{"formula": "CdCsLuSe₃", "sg": "Cmcm, orthorhombic", "xc": "an independent-particle absorption spectrum (r²SCAN, shifted to HSE06's gap)", "birefringence at 589 nm": 0.180, "refractive index at 589 nm": 2.43, "computed height of the onset of absorption above the band gap [eV]": 0.08}
{"formula": "Cs₂Li₅NaS₄", "sg": "Cm, monoclinic", "xc": "r2SCAN", "magnetic moment [μB per atom]": 0.0}
{"formula": "Ac2NiPd", "sg": "C2/m", "xc": "r2SCAN", "density [g/cm³]": 9.58, "cohesive energy [eV/atom]": 4.45, "states at Fermi level [per eV per atom]": 0.65}
{"formula": "LiGaGeSe4", "sg": "I-4", "xc": "TASK", "computed band gap [eV]": 2.9}
{"formula": "Mg₂Pt", "sg": "I4/mcm, tetragonal", "xc": "isotropic Eliashberg theory in PBEsol", "superconducting temperature by isotropic Eliashberg theory [K]": 0.0}
{"formula": "AsSSb₂Th₂", "sg": "P4mm, tetragonal", "xc": "r2SCAN", "resistivity at 300 K of a square wire 8 nm wide in r2SCAN [μΩ cm]": 28.9}
{"formula": "HINSc", "sg": "Cmcm, orthorhombic", "xc": "r²SCAN+rVV10", "magnetic moment [μB per atom]": 0.0}
{"formula": "LiGaSi2N4", "sg": "Pmn21", "xc": "HSE06", "computed least direct gap [eV]": 5.23}